Calculated properties

1. O₂ adsorbate on the clean (111) surface of copper, non-dissociative adsorption, θ = 1.14 nm⁻²: rev-vdW-DF2 shortest O-Cu bond length between adsorbate and surface 1.92 Å